Task: estimate the r2SCAN result for Ba2AgAu3 (Fmmm).
Answer: closest Ag–Au contact distance 2.77 Å and closest Ba–Au contact distance 3.49 Å

Q: What does r²SCAN+U give for Ac2TiVO6 (P21/c)?
A: The closest Ti–O contact distance is 1.97 Å, the closest V–O contact distance is 2.08 Å and the closest Ac–O contact distance is 2.54 Å.

Task: estimate the r2SCAN result for Sc3Au2 (P4/mbm).
Answer: closest Sc–Au contact distance 2.81 Å

Task: estimate the r2SCAN result for EuBe3O4 (P-62c).
Answer: closest Be–O contact distance 1.53 Å and closest Eu–O contact distance 2.64 Å

Task: estimate the r2SCAN result for AgNiCo4S8 (F-43m).
Answer: closest Co–S contact distance 2.22 Å, closest Ni–S contact distance 2.24 Å and closest Ag–S contact distance 2.37 Å

Q: What does r2SCAN give for MgAg3Ga6 (Cmc2_1)?
A: The closest Ga–Ga contact distance is 2.58 Å, the closest Ag–Ga contact distance is 2.66 Å and the closest Mg–Ga contact distance is 2.83 Å.

Task: estimate the r2SCAN result for LaAu2Zn6 (P4/mmm).
Answer: closest Au–Zn contact distance 2.60 Å, closest Zn–Zn contact distance 2.65 Å and closest La–Au contact distance 3.29 Å

Q: What does r²SCAN+rVV10 give for Na3Tb2SbTe6 (C2/m)?
A: The closest Sb–Te contact distance is 3.06 Å, the closest Tb–Te contact distance is 3.09 Å and the closest Na–Te contact distance is 3.19 Å.